Within r²SCAN+rVV10 shifted to the HSE06 gap, Br5IIn6 in C2/m is found to have a calculated blueshift of the absorption onset from the bandgap of 0.23 eV, a photon energy hν at the 10 per micron onset of direct absorption of 2.37 eV, a direct optical absorption coefficient α at λ = 589 nm of 5.5 per μm and an ideal PCE at 0.5 μm absorber thickness (direct transitions only) of 26.8 %. Within r²SCAN+rVV10 shifted to the HSE06 gap, Rb2Se4SrZn2 in C2/m is found to have a calculated blueshift of the absorption onset from the bandgap of 0.24 eV, a photon energy hν at the 10 per micron onset of direct absorption of 3.97 eV, a direct optical absorption coefficient α at λ = 589 nm of 0.00 per μm and an ideal PCE at 0.5 μm absorber thickness (direct transitions only) of 6.0 %. K2NpRh2Se6 in C2/m was studied in r²SCAN+rVV10 shifted to the HSE06 gap, where its calculated blueshift of the absorption onset from the bandgap equals 0.21 eV, its photon energy hν at the 10 per micron onset of direct absorption equals 2.07 eV, its direct optical absorption coefficient α at λ = 589 nm equals 12 per μm and its ideal PCE at 0.5 μm absorber thickness (direct transitions only) equals 22.3 %. La2OS2 in Ibam was studied in r²SCAN shifted to the HSE06 gap, where its calculated blueshift of the absorption onset from the bandgap equals 1.04 eV, its photon energy hν at the 10 per micron onset of direct absorption equals 4.10 eV, its direct optical absorption coefficient α at λ = 589 nm equals 0.00 per μm and its ideal PCE at 0.5 μm absorber thickness (direct transitions only) equals 4.9 %.